According to DFT (r2SCAN), Zr2O in P-31m, No. 162 (spin polarisation off) has a volume per atom of 15.9 Å^3/atom.